Calculated properties

Calculations on ordered CdSe₀.₅Te₀.₅ (P3m1, #156) (+2.4% biaxial strain in the (0001) plane) with bond-order (force field) yield a strain energy of 9.122 meV/atom and a direction-averaged in-plane stress σ_ip (positive for tension) of 1.911 GPa.
Calculations on an ultrathin sheet of molybdenum(IV) telluride (+0.8% uniaxial strain in its plane, at right angles to a shortest lattice vector) with r2SCAN yield a strain energy of 0.478 meV/atom and a uniaxial stress as force per unit width (positive for tension) of 0.643 N/m.
With RPBE, we obtain for an ultrathin sheet of molybdenum(IV) selenide (-0.5% biaxial strain in its plane) a lowest zone-center optical phonon frequency (negative if imaginary) of 153.5 cm-1.
With GFN1-xTB (tight binding), we obtain for ordered Sn₀.₂₅Ge₀.₇₅ (P6₃mc, #186) (-1% biaxial strain in the (0001) plane) (remark: without LO-TO splitting) a highest optical phonon frequency at Γ of 238 cm-1.
Calculations on Ti4Ru5Ni (P4/mmm) with PBEsol yield a mean density of states in a window of roughly ±0.2 eV centred on E_F of 0.782 states/eV per atom, a near-E_F spin polarization of -12.63 % and a largest atomic spin magnetic moment of 0.602 μ_B.
Calculations on Ni₃Pd₄ (R-3m, #166) with MEAM (force field) yield a B_0 of 189 GPa.
Calculations on ordered W₀.₇₅Mo₀.₂₅O₃ (P4, #75) with RPBE (remark: doubtful: it includes the strain energy of another functional's geometry) yield a ΔE_f of -1.95 eV per atom.
Calculations on BGaP₂ (P-4m2, #115) with r2SCAN yield a computed direct gap E_g,dir of 0.996 eV.
Calculations on CuPt-ordered Al₀.₅Ga₀.₅As with MACE-MPA-0 (machine-learned potential) yield an energy relative to the ordered P-4m2 structure of 0.645 meV/atom.
Calculations on NaCl-type rubidium bromide with PBEsol yield a directionally averaged hole effective mass (harmonic mean) of 1.290 mₑ.
With WC, we obtain for Bi₂CaMg₂ (P-3m1, #164) (remark: without LO-TO splitting) a highest optical phonon frequency at Γ of 234 cm-1.
With HSE06@PBE, we obtain for CdGaInO₄ (Imma, #74) a computed band gap of 2.42 eV.